According to r2SCAN+D3(BJ), SiSe<sub>2</sub> (silicon diselenide) [P-3m1] ((0001) biaxial strain, ε<sub>∥</sub> = +2.25%, ε<sub>⊥</sub> = 0) has an energy relative to the unstrained cell of 13.41 meV/atom and a mean in-plane stress, positive in tension of 4.210 GPa.
At the PET-OMat-S (machine-learned potential) level, MgCd<sub>2</sub>Hg<sub>2</sub>Te<sub>5</sub> [Imm2] (under biaxial strain of +1.5% in the (001) plane) shows an energy relative to the unstrained cell of 1.811 meV/atom and a mean in-plane stress, positive in tension of 0.541 GPa.
According to PET-OMAD-S (machine-learned potential), wurtzite gallium(III) arsenide (+3.6% [0001]/[1-100] shear strain) has an energy relative to the unstrained cell of 2.865 meV/atom and a shear stress of 1.123 GPa.
According to PET-MAD-S 1.6 (machine-learned potential), TiSi2-type titanium digermanide (uniaxial ε_[010] = +3%, ε<sub>⊥</sub> = 0) has an energy relative to the unstrained cell of 7.287 meV/atom and a uniaxial stress, positive in tension of 4.669 GPa.
At the rev-vdW-DF2 level, YLuCl<sub>2</sub>Br<sub>4</sub> [C2] ((001) biaxial strain, ε<sub>∥</sub> = +1.5%, ε<sub>⊥</sub> = 0) shows an energy relative to the unstrained cell of 1.514 meV/atom and a mean in-plane stress, positive in tension of 0.585 GPa.
According to HSE06 hybrid DFT, Ca<sub>8</sub>Co [Fm-3m] (uniaxially strained by -0.75% along [110]) has an energy relative to the unstrained cell of 0.211 meV/atom and a uniaxial stress, positive in tension of -0.242 GPa.
At the DFT (PBEsol) level, Cs<sub>2</sub>SiF<sub>6</sub> (cesium fluorosilicate) [Fm-3m] (under biaxial strain of -1% in the (111) plane) shows an energy relative to the unstrained cell of 0.361 meV/atom and a mean in-plane stress, positive in tension of -0.289 GPa.
According to PET-OMat-S (machine-learned potential), Ir3Fe3Cu2 [Cmmm] (-1.2% biaxial strain in the (001) plane) has an energy relative to the unstrained cell of 3.376 meV/atom and a mean in-plane stress, positive in tension of -3.595 GPa.
At the GFN1-xTB (tight binding) level, Ti2V2C3 [C2/m] (-0.75% biaxial strain in the (001) plane) shows an energy relative to the unstrained cell of 1.206 meV/atom and a mean in-plane stress, positive in tension of -3.009 GPa.
According to HSE06 hybrid DFT, LaY<sub>2</sub>O<sub>4</sub> [Cmcm] (under biaxial strain of -0.75% in the (001) plane) has an energy relative to the unstrained cell of 1.508 meV/atom and a mean in-plane stress, positive in tension of -2.130 GPa.
At the MACE-MPA-0 (machine-learned potential) level, NaTbSe<sub>2</sub> [R-3m] (under biaxial strain of +1.5% in the (11-20) plane) shows an energy relative to the unstrained cell of 2.705 meV/atom and a mean in-plane stress, positive in tension of 1.067 GPa.
According to SevenNet-l3i5 (machine-learned potential), SnSb<sub>3</sub> [R-3m] (uniaxial ε_[11-20] = +2%, ε<sub>⊥</sub> = 0) has an energy relative to the unstrained cell of 2.112 meV/atom and a uniaxial stress, positive in tension of 1.058 GPa.
According to SevenNet-l3i5 (machine-learned potential), wurtzite-stannite Cu<sub>2</sub>CdSiS<sub>4</sub> ((010) biaxial strain, ε<sub>∥</sub> = +1.5%, ε<sub>⊥</sub> = 0) has an energy relative to the unstrained cell of 4.355 meV/atom and a mean in-plane stress, positive in tension of 2.307 GPa.
At the rVV10 level, alpha-Bi<sub>2</sub>SeO<sub>5</sub> (under biaxial strain of +1.5% in the (010) plane) shows an energy relative to the unstrained cell of 2.331 meV/atom and a mean in-plane stress, positive in tension of 1.477 GPa.
According to MACE-MPA-0 (machine-learned potential), Ta<sub>5</sub>Mn<sub>3</sub> [P4/mmm] (uniaxially strained by +2.25% along [001]) has an energy relative to the unstrained cell of 6.421 meV/atom and a uniaxial stress, positive in tension of 5.755 GPa.
At the PET-MAD-S 1.6 (machine-learned potential) level, Y<sub>2</sub>In<sub>4</sub>O<sub>9</sub> [Cm] (under biaxial strain of +2% in the (001) plane) shows an energy relative to the unstrained cell of 8.780 meV/atom and a mean in-plane stress, positive in tension of 5.326 GPa.
According to optB88-vdW, Cd<sub>3</sub>CaO<sub>4</sub> [Cmmm] (under biaxial strain of +1% in the (001) plane) has an energy relative to the unstrained cell of 1.970 meV/atom and a mean in-plane stress, positive in tension of 2.246 GPa.
According to MEAM (force field), MnFe<sub>3</sub>Co<sub>3</sub> [Fmm2] (uniaxially strained by +2.4% along [010]) has an energy relative to the unstrained cell of 3.697 meV/atom and a uniaxial stress, positive in tension of 4.341 GPa.
At the PET-OMat-S (machine-learned potential) level, Y<sub>2</sub>C<sub>3</sub>N<sub>6</sub> [R-3c] (under biaxial strain of +1.2% in the (0001) plane) shows an energy relative to the unstrained cell of 1.316 meV/atom and a mean in-plane stress, positive in tension of 1.062 GPa.
At the PET-OMAD-S (machine-learned potential) level, Zr<sub>2</sub>MoSi<sub>2</sub> [P4/mbm] (+3.6% [110]/[001] shear strain) shows an energy relative to the unstrained cell of 7.794 meV/atom and a shear stress of 4.200 GPa.
According to r2SCAN meta-GGA, Ba<sub>8</sub>Sn<sub>3</sub>GeP<sub>8</sub> [P1] ((001) biaxial strain, ε<sub>∥</sub> = -2.4%, ε<sub>⊥</sub> = 0) (remark: doubtful) has an energy relative to the unstrained cell of 11.92 meV/atom.
According to DFT (PBEsol), 3R-silver aluminum oxide (uniaxial ε_[1-100] = -2.4%, ε<sub>⊥</sub> = 0) has an energy relative to the unstrained cell of 6.478 meV/atom and a uniaxial stress, positive in tension of -7.799 GPa.
At the SevenNet-l3i5 (machine-learned potential) level, CuAg<sub>5</sub> [Cmmm] ((001) biaxial strain, ε<sub>∥</sub> = +3%, ε<sub>⊥</sub> = 0) shows an energy relative to the unstrained cell of 18.17 meV/atom and a mean in-plane stress, positive in tension of 5.239 GPa.
According to DFT (PBEsol), Tl<sub>2</sub>Te (dithallium telluride) [P-3m1] ((0001) biaxial strain, ε<sub>∥</sub> = +4.5%, ε<sub>⊥</sub> = 0) (remark: doubtful: two programs disagree under PBEsol) has an energy relative to the unstrained cell of 23.02 meV/atom.